Computed values

r2SCAN+rVV10 predicts that bcc Na (100) on a cubic ScPd3 (100) substrate has a work of separation of 1.51 J/m², a shortest distance across of 2.72 Å and a contact potential of -2.10 eV.